First-principles data

## polar orthorhombic Hf₀.₇₅Zr₀.₂₅O₂ (space group 29) with cation-site Al at 6.25% and compensating O vacancies on 1.56% of the O sublattice, unstressed, one Hf₂₃Zr₇Al₂O₆₃ SQS, +P to −P along the lowest unconstrained path located, 32 f.u. switched
r2SCAN+rVV10 results
average volume per cation in the transition-state structure: 33.13 Å³
calculated bandgap (at the transition state): 4.15 eV

## antipolar Pbca ZrO₂ co-doped with 6.25% Sc on the cation sublattice and 3.12% Cl on the anion sublattice, fully relaxed, single Zr₃₀Sc₂O₆₂Cl₂ SQS
r2SCAN+rVV10 results
volume per cation: 34.14 Å³

## Ga/La co-substituted wurtzite AlN with cation-site fractions of 8.33% Ga and 8.33% La, unstressed, one Al₄₀Ga₄La₄N₄₈ SQS, +P to −P along the lowest unconstrained path located, 48 f.u. switched
r2SCAN+rVV10 results
average volume per cation in the transition-state structure: 22.79 Å³
transition-state c/a ratio: 1.627
calculated bandgap (at the transition state): 2.77 eV

## wurtzite AlN with Mg on 16.7% of the cation sites and Ti on 16.7% of the cation sites, (0001) film at +3% biaxial strain, one quasi-random Al32Mg8Ti8N48 cell, lowest unconstrained path found for polarization reversal in 48 formula units
r2SCAN+rVV10 results
average volume per cation in the transition-state structure: 22.14 Å³
transition-state c/a ratio: 1.448
calculated bandgap (at the transition state): 1.35 eV